| crystal | case | functional | remark | result |
|---|---|---|---|---|
| I-42d CuBSe2(101) on I4/mmm Sr2TiO4(001) | - | r2SCAN+rVV10 with HSE06 band edges | - | valence band offset of CuBSe₂ with respect to Sr₂TiO₄ 1.76 eV; conduction band offset of CuBSe₂ with respect to Sr₂TiO₄ 0.57 eV |
| orthorhombic CaZrO₃(001) deposited on cubic Ta(110) | - | r2SCAN+rVV10 | this method missed its lab check | normal component of the film's electronic dielectric tensor 4.29 |
| Al₀.₁₈₇₅In₀.₈₁₂₅P/GaP₀.₃₇₅As₀.₆₂₅ heterostructure, pseudomorphic on AlAs(001) | - | HSE06+SOC | - | conduction band offset of GaP0.375As0.625 with respect to Al0.1875In0.8125P 0.074 eV; valence band offset of Al0.1875In0.8125P with respect to GaP0.375As0.625 -0.377 eV; calculated E_g(Al0.1875In0.8125P) 1.870 eV; calculated E_g(GaP0.375As0.625) 1.567 eV |
| amorphous Hf0.9Ga0.1O1.42N0.35 on GaP | - | r2SCAN meta-GGA | a learned potential made the glass; this method failed its lab check | insulator density 9.037 g/cm³; insulator ε_∞ 4.696 |
| P6/mmm NbAu2(10-10) on P63mc InN(10-10) | - | r2SCAN+rVV10 | this method failed a lab check: work of separation | work of interfacial separation 3.03 J m-2 |
| Y_Ni substitutional defect at the interface between NiSi(101) and Si(111) | impurity sheet density 1.95×10¹⁴ cm⁻² | r2SCAN meta-GGA | another sort of site lies lower; a lone dopant may differ; an idealized interface; this method failed its lab check | n-type Schottky barrier Φ_Bn 0.13 eV; p-type SBH 0.65 eV |
| trigonal CaMg₂As₂(0001) deposited on hexagonal MoSe₂(0001) | - | r2SCAN+rVV10 | - | work of interfacial separation 0.42 J m-2; d_min (film–substrate) 2.93 Å; interfacial dipole shift -0.35 eV |
| H as an interstitial at the interface of SiO2 on Si0.75Ge0.25(001) | 1.66×10¹⁴ per cm² | HSE06 hybrid DFT | another sort of site lies lower; an idealized interface; this method failed its lab check | energy of segregation to the interface from within Si₀.₇₅Ge₀.₂₅ -0.49 eV; ΔV_dopant (electron energy, SiO₂ − Si₀.₇₅Ge₀.₂₅) 0.00 eV |
| hexagonal ZrTe(10-11) deposited on hexagonal BaNiO₃(10-10) | - | r2SCAN+rVV10 | this method failed a lab check: work of separation | work of interfacial separation 2.82 J m-2 |
| amorphous Al0.7Y0.3O1.5 on 4H-SiC | - | r2SCAN with hybrid band edges | a learned potential made the glass | hole barrier height 2.535 eV |
| cubic KHgF₃(110)/hexagonal BN(0001) junction | - | r2SCAN+rVV10 with HSE06 band edges | - | valence band offset of KHgF₃ with respect to BN -0.70 eV; conduction band offset of KHgF₃ with respect to BN -4.05 eV |
| monoclinic GdTaO₄(001) deposited on cubic GaAs(110) | - | r2SCAN+rVV10 | - | work of interfacial separation 0.82 J m-2; d_min (film–substrate) 1.94 Å; interfacial dipole shift -0.49 eV |
| cubic Ge(110) deposited on orthorhombic MoO₃(100) | - | r2SCAN+rVV10 | - | work of interfacial separation 0.75 J m-2; d_min (film–substrate) 1.83 Å; interfacial dipole shift -1.85 eV |
| Pm-3m PdCu3(100) on P-1 HfZrO4(001) [baddeleyite (001)] | - | r2SCAN+rVV10 | - | d_min (film–substrate) 1.94 Å; interfacial dipole shift 0.48 eV |
| ZrRh₃/InP(100) Schottky contact | - | r2SCAN with HSE06 band edges | this method failed its lab check | Schottky barrier to the conduction band 0.39 eV; Schottky barrier to the valence band 0.95 eV |
| TiZr/ZrO₂ interface | - | r2SCAN meta-GGA | a learned potential made the glass | vacuum work function of the electrode cleaved from the insulator 3.469 eV; W_sep (unrelaxed) 4.508 J m-2 |